Computed values

wurtzite-structure GaN containing 16.7 at.% calcium and 16.7 at.% hafnium relative to total cations, (0001) film, in-plane biaxial strain -2%, a single quasi-random Ga$_{32}$Ca$_8$Hf$_8$N$_{48}$ configuration by r2SCAN (remark: not checked against measurements) -> stiffened longitudinal acoustic velocity along c 6.46 km/s
wurtzite-type AlN with lutetium substituted on 16.7% of the cation sites, (0001) film, in-plane biaxial strain -2%, a single quasi-random Al$_{40}$Lu$_8$N$_{48}$ configuration by PBEsol (remark: not checked against measurements) -> stiffened longitudinal acoustic velocity along c 8.23 km/s
wurtzite-type Al$_{0.83}$Sc$_{0.17}$N with lanthanum substituted on 4.17% of the cation sites, zero pressure, one Al$_{38}$Sc$_8$La$_2$N$_{48}$ SQS by PBEsol -> stiffened longitudinal acoustic velocity along c 9.02 km/s
wurtzite-structure AlN containing 12.5 at.% zinc and 12.5 at.% hafnium relative to total cations, zero pressure, one Al$_{36}$Zn$_6$Hf$_6$N$_{48}$ SQS by HSE06 -> stiffened longitudinal acoustic velocity along c 7.98 km/s